Compound & Symmetry & Functional & Result \\
\hline
La$_{4}$In$_{5}$Se$_{13}$ & Pbam & GGA-PBEsol & electronic density of states near the Fermi level (within about 0.4 eV) 0.163 states/eV per atom; shear modulus (VRH average) 22.48 GPa; Young's modulus (Voigt–Reuss–Hill average) 60.11 GPa; polycrystalline Poisson's ratio ν (Hill average) 0.337; longitudinal acoustic velocity (polycrystalline average) 3.845 km s⁻¹; polycrystalline transverse sound velocity 1.906 km s⁻¹ \\
Mo$_{4}$CoGaS$_{8}$ & F$\bar{4}$3m & GGA-PBEsol & electronic density of states near the Fermi level (within about 0.4 eV) 0.497 states/eV per atom; DOS spin polarization near E$_{F}$ -19.04 %; maximum local spin moment 0.648 μ_B \\